DFT results

When Ho3Ga5(310) surface [Cmcm, no. 63] is calculated with r2SCAN meta-GGA, the surface energy σ is 1.26 J/m2. We ran r2SCAN+rVV10 on Ca2Hg5In [Amm2] and found that its incompressibility is 49 GPa. We ran r2SCAN meta-GGA on the (121) surface of ThZrO4 [C2/c] and found that its surface energy σ is 1.20 J/m2. When ordered Mg4.5Zn1.5As2Te3(11-20) surface [P3m1, no. 156] is calculated with r2SCAN+rVV10, the surface energy σ is 0.68 J/m2. We ran HSE06 hybrid DFT on Mg4V2O9 [P-3c1] and found that its computed lowest direct bandgap is 3.56 eV. We ran r2SCAN meta-GGA on Ca3MgTe2Se2 [Pmm2] and found that its static relative permittivity εr screening a point charge is 15.6. When InGa2O3N [Ima2, no. 46] is calculated with HSE06 hybrid DFT, the average volume per atom is 11.3 Å³/atom. We ran r2SCAN+rVV10 on NaSrAlH2F4 [P321, no. 150] and found that its average volume per atom is 12.8 Å³/atom. When Ba5Al12SnO24 [P3, no. 143] is calculated with r2SCAN meta-GGA, the heat of formation is -3.21 eV atom⁻¹. When Hf2RuGe2 [Cmmm, no. 65] is calculated with r2SCAN meta-GGA, the computed band gap is 0.00 eV. We ran r2SCAN meta-GGA on Sr2MnFe3As4 [P42/mcm, no. 132] and found that its E(lowest non-FM order) − E(FM) is -205 meV per magnetic atom. When AgCdF3 [Pnma, no. 62] is calculated with r2SCAN meta-GGA, the average volume per atom is 14.7 Å³/atom. When La4MgSi4 [Pnma, no. 62] is calculated with r2SCAN meta-GGA, the average energy of a set of vacancies is 1.59 eV. We ran HSE06 hybrid DFT on KNaMg2H6 [R32] and found that its computed lowest direct bandgap is 4.28 eV. We ran G0W0 from r2SCAN (with r2SCAN's spin-orbit coupling added) on Hg3AlAsSF4 [P3m1, no. 156] and found that its computed lowest direct energy gap at the G0W0 level including spin–orbit interaction is 2.88 eV and its computed direct QP gap minus fundamental QP gap (G_0W_0, SOC included) is 1.01 eV. When GdGe15Te31I [P1, no. 1] is calculated with r2SCAN+rVV10, the heat of formation is -0.09 eV atom⁻¹.